First-principles data

Formula & System & Theory & Remark & Result \\
\hline
a shorted capacitor of wurtzite Al0.67Sc0.33N (0001) between Si-ended CoSi2(111) electrodes & 8 cation planes thick, ordered alloy with zigzag chains of the rarer cation, fluorite-type CoSi2 strained to fit the film, abrupt single-domain model, polarized from bottom to top, with one N moved from the film's outermost layer into the electrode at the top interface, one per 83 Å², neutral cell & PBEsol with a finer k-mesh on r²SCAN+rVV10 geometries & not checked against measurements; an electrode reconstructed & ΔE for N transfer (film → electrode) 4.05 eV \\
(0001)-oriented wurtzite AlN between short-circuited (110)-oriented IrAl electrodes & 8 cation planes thick, CsCl-type IrAl strained to fit the film, abrupt single-domain model, polarized from bottom to top, with one N moved from the film's outermost layer into the electrode at the top interface, one per 83 Å², neutral cell & PBEsol on r²SCAN+rVV10 geometries & not checked against measurements; the electrode is strained by up to 5.8% & ΔE for N transfer (film → electrode) 3.94 eV \\
wurtzite-phase AlN(0001) layer between two tungsten (110) contacts held at the same potential & 8 cation planes thick, bcc W strained to fit the film, abrupt single-domain model, polarized from bottom to top, with one N moved from the film's outermost layer into the electrode at the bottom interface, one per 42 Å², neutral cell & r²SCAN+rVV10 & not checked against measurements & ΔE for N transfer (film → electrode) 3.74 eV; excess Bader electron count due to the defect, summed over the bottom electrode's own atoms -0.55; number of electrons donated by the defect to the top electrode's own atoms (Bader analysis) -0.05; Bader charge of the moved N -1.46 e; depth of the moved N past the electrode's first metal plane 1.07 Å \\
wurtzite-phase AlN(0001) layer between two molybdenum (110) contacts held at the same potential & 8 cation planes thick, bcc Mo strained to fit the film, abrupt single-domain model, polarized from bottom to top, with one N moved from the film's outermost layer into the electrode at the bottom interface, one per 42 Å², neutral cell & PBEsol with a finer k-mesh on r²SCAN+rVV10 geometries & not checked against measurements; includes the electrode's rearranging & ΔE for N transfer (film → electrode) 2.42 eV \\